Computed values

HSE12s predicts that tetragonal MoCu₅(110) surface (P4/mmm) (9.0 Å film) (remark: doubtful: it includes the strain energy of another functional's geometry) has a surface energy per unit area of 1.7 J/m². SevenNet-0 (machine-learned potential) predicts that orthorhombic In₃PAs₂(100) surface (Imm2) (6.4 Å film) has a surface energy per unit area of 0.4 J/m². PBEsol gives tetragonal Zr₄PtGa(101) surface (P4/mcc) (6.3 Å film) a surface energy per unit area of 1.9 J/m². r2SCAN predicts that orthorhombic ordered Hg₀.₄Zn₀.₆S(100) surface (Imm2) (7.8 Å film) has a surface energy per unit area of 0.4 J/m². r2SCAN gives the (11-20) surface of Pt2Al3 (P-3m1) (8.4 Å film) a surface energy per unit area of 1.6 J/m². LDA predicts that the (100) surface of RbO2F2 (C2/m) (10.0 Å film) (remark: doubtful: it includes the strain energy of another functional's geometry) has a surface energy per unit area of 0.1 J/m². PET-MAD-S 1.6 (machine-learned potential) gives cubic Cs₂NaScH₆(110) surface (Fm3̄m) (9.4 Å film) a surface energy per unit area of 0.4 J/m². MACE-MPA-0 (machine-learned potential) predicts that tetragonal Zr₂Co₂Au(100) surface (P4/mbm) (10.4 Å film) has a surface energy per unit area of 1.9 J/m².